Calculated properties

## GeH<sub>2</sub> insertion into H<sub>3</sub>C-SiH<sub>3</sub>
OrbMol (a learned potential, on PBE0 structures) results
insertion barrier: 65.04 kJ/mol
reaction energy: -149.70 kJ/mol
singlet-triplet gap of the attacker: 78.11 kJ/mol

## AlF insertion into H<sub>3</sub>Si-SnH<sub>3</sub>
CCSD(T) (PySCF, jul-cc-pV(D+d)Z) results
insertion barrier: 124.63 kJ/mol
reaction energy: -47.87 kJ/mol
singlet-triplet gap of the attacker: 317.12 kJ/mol

## SiH<sub>2</sub> insertion into H<sub>3</sub>C-SnH<sub>3</sub>
CCSD(T) at the basis limit results
insertion barrier: 17.44 kJ/mol
reaction energy: -261.75 kJ/mol
singlet-triplet gap of the attacker: 92.14 kJ/mol

## BCl insertion into H<sub>3</sub>C-SiH<sub>3</sub>
CCSD(T) (Psi4, basis: jun-cc-pV(T+d)Z) results
insertion barrier: 104.34 kJ/mol
reaction energy: -237.02 kJ/mol
singlet-triplet gap of the attacker: 243.07 kJ/mol

## SiHF insertion into H<sub>3</sub>C-SiH<sub>3</sub>
OrbMol (a learned potential, on PBE0 structures) results
insertion barrier: 72.06 kJ/mol
singlet-triplet gap of the attacker: 179.26 kJ/mol

## In(NH<sub>2</sub>) insertion into H<sub>3</sub>Si-SiH<sub>3</sub>
CCSD(T) at the basis limit results
insertion barrier: 160.22 kJ/mol
reaction energy: -17.43 kJ/mol
singlet-triplet gap of the attacker: 272.47 kJ/mol

## B(OH) insertion into H<sub>3</sub>C-SnH<sub>3</sub>
MP2 (PySCF) results
insertion barrier: 95.39 kJ/mol
reaction energy: -245.41 kJ/mol
singlet-triplet gap of the attacker: 270.87 kJ/mol

## the insertion of BF into H3Si-SiH2SiH3
ωB97M-V (Psi4, def2-TZVPD) results
insertion barrier: 95.32 kJ/mol
reaction energy: -140.88 kJ/mol
singlet-triplet gap of the attacker: 359.10 kJ/mol